With DFT-HSE06, we obtain for interstitial Ga atom in the vicinity of the a-Al2O3/a-InGa3Zn2O8 interface (5.2 Å into the amorphous Al2O3 from interface 2, bonded to 4 O at charge +3, bonded to 1 O at charge +1) (remark: one site in one model; one charge is only metastable; this method missed its lab check; includes rebonding) a vertical level above valence band of amorphous InGa3Zn2O8 (charge +1 to +2) of 0.75 eV, a relaxation energy after the vertical transition (charge +1 to +2) of 2.31 eV and a mass-weighted displacement ΔQ between the charge states (+2/+1) of 10.0 amu^½ Å.